DFT (PBEsol) gives the point defect V_O^{×} (site 1 of 5) in ordered KTa0.5Nb0.5O3 (space group Pm, monoclinic) (supercell size: 30 atoms, reference: pure elements) a ΔE_f of 5.8 eV.
DFT (PBEsol) gives the point defect V_Te^{×} (6-fold site) in ordered Sb2Se1.5Te1.5 (space group P-1, triclinic) (supercell size: 30 atoms, reference: pure elements) a ΔE_f of 1.7 eV.
PBEsol+D3(BJ) predicts that the point defect F_i^{×} in In2AlP3 (space group P3m1, trigonal) (supercell size: 24 atoms, reference: pure elements) (remark: doubtful: it includes the strain energy of another functional's geometry) has a ΔE_f of -2.6 eV.
revPBE+D3(BJ) predicts that the point defect V_Se^{×} (site 2 of 4) in ordered In0.75Ga0.25Se (space group P3m1, trigonal) (supercell size: 32 atoms, reference: pure elements) (remark: doubtful: it includes the strain energy of another functional's geometry) has a ΔE_f of 2.3 eV.